Simulation summary

Within MS-B86bl, Mg4Pd5Bi4 (space group #160) (remark: doubtful: it includes the strain energy of another functional's geometry) is found to have a formation enthalpy of -0.5 eV atom⁻¹.
orthorhombic iron tetraboride was studied in TPSS (remark: doubtful: it includes the strain energy of another functional's geometry), where its formation enthalpy equals -0.2 eV atom⁻¹.
Ti2TaSi4Ge2 (space group #5) was studied in OFR2 (remark: doubtful: it includes the strain energy of another functional's geometry), where its formation enthalpy equals -0.4 eV atom⁻¹.
Within r2SCAN+SOC, Cu2InAlTe4 (space group #121) is found to have a formation enthalpy of -0.4 eV atom⁻¹.
TaSn2S3Se3 (space group P3m1) was studied in r2SCAN+D3(BJ), where its formation enthalpy equals -0.7 eV atom⁻¹.
TiVCrMn (space group P4mm) was studied in HSE06 (remark: doubtful: it includes the strain energy of another functional's geometry), where its formation enthalpy equals 0.6 eV atom⁻¹.
Within SevenNet-0 (machine-learned potential), SrPtPdO6 (space group #149) is found to have a formation enthalpy of -1.0 eV atom⁻¹.
Within MS2, Ba2SrTiAl2O9 (space group #164) (remark: doubtful: it includes the strain energy of another functional's geometry) is found to have a formation enthalpy of -2.9 eV atom⁻¹.